First-principles data

thermal ALD of TiSi2 on Si-terminated C49-TiSi2(021) (axes a < c < b) from Ti(N(CH3)2)4, then SiH3Cl, doses: 10 Pa for 2 s then 100 Pa for 10 s, with 5 s purges; a mean-field microkinetic model on optB88-vdW//rev-vdW-DF2 (worse than guessing on published processes) (remark: this model missed its lab check; the model has no sink for the precursor's carbon, so any that stays limits growth; saturation is unsure, as dense layers rebuild the surface; no growth of TiSi2, with solid SiC favoured; that may be false, as this functional puts deposition too far uphill); net areal density of Si atoms added per cycle at 400 °C: 0.00 atoms/nm²; net areal density of Ti atoms added per cycle at 400 °C: 0.00 atoms/nm²
thermal ALD cycle WBr5 → purge → SiH2I2 → purge for WSi2 on Si-terminated WSi2(112) of the tetragonal phase, doses: 10 Pa for 2 s then 100 Pa for 10 s, with 5 s purges; a mean-field microkinetic model on r2SCAN+rVV10//rev-vdW-DF2 (worse than guessing on published processes) (remark: this model missed its lab check; growth from the precursor alone may be false; some by-products' volatility is assumed; saturation is unsure, as dense layers rebuild the surface; no growth of WSi2; that may be false, as this functional puts deposition too far uphill); net areal density of Si atoms added per cycle at 100 °C: 0.00 atoms/nm²; net areal density of W atoms added per cycle at 100 °C: 0.00 atoms/nm²; net areal density of Si atoms added per cycle at 200 °C: 0.00 atoms/nm²; net areal density of W atoms added per cycle at 200 °C: 0.00 atoms/nm²
thermal ALD cycle Ta(CH3O)5 → purge → SiH2Cl2 → purge for TaSi2 on the Si-terminated (10-12) surface of TaSi2, doses: 10 Pa for 2 s then 100 Pa for 10 s, with 5 s purges; a mean-field microkinetic model on optB88-vdW//rev-vdW-DF2 (worse than guessing on published processes) (remark: this model missed its lab check; growth from the precursor alone may be false; the model has no sink for the precursor's carbon, so any that stays limits growth; saturation is unsure, as dense layers rebuild the surface; no growth of TaSi2, with solid SiO2 favoured; that may be false, as this functional puts deposition too far uphill); net areal density of Si atoms added per cycle at 400 °C: 0.00 atoms/nm²; net areal density of Ta atoms added per cycle at 400 °C: 0.00 atoms/nm²